r²SCAN+U+rVV10 gives CsYMnCl6 [P312] a site moments (Mn) of 4.51 μB.

r2SCAN meta-GGA predicts that Sc2Co5SiB2 [P4/mbm] has a site moments (Sc) of -0.14 μB and a site moments (B) of -0.03 μB.

r2SCAN meta-GGA predicts that Ca2Ni2In [Cmmm] has a site moments (Ni) of 0.12 μB.

r2SCAN meta-GGA gives Hf2Mn5AlB2 [P4/mbm] a site moments (Hf) of -0.26 μB, a site moments (Al) of -0.08 μB and a site moments (B) of -0.18 μB.

r²SCAN+U predicts that CeMgInBr6 [P-31c] has a site moments (Ce) of 1.01 μB.

r2SCAN meta-GGA gives RhPt6Cu [C2/m] a site moments (Rh) of 0.79 μB and a site moments (Cu) of 0.04 μB.

r2SCAN meta-GGA gives PtAlCrO6 [P42nm] a site moments (Pt) of -0.17 μB and a site moments (Cr) of 1.52 μB.

r2SCAN meta-GGA predicts that NaGd(SeO4)2 [P-1] has a site moments (Gd) of 6.88 μB.

r²SCAN+U predicts that RbNpV2O8 [C2/m] has a site moments (Np) of 1.76 μB.

r²SCAN+U predicts that K2LiPuCl5 [Cmc21] has a site moments (Pu) of 5.44 μB.

r²SCAN+U+rVV10 gives Ag3MnI2Cl6 [C2/m] a site moments (Mn) of 3.97 μB and a site moments (I) of -0.23 μB.

r2SCAN meta-GGA gives Tl2BiU3O12 [R-3m] a site moments (Bi) of 0.10 μB and a site moments (U) of 0.04 μB.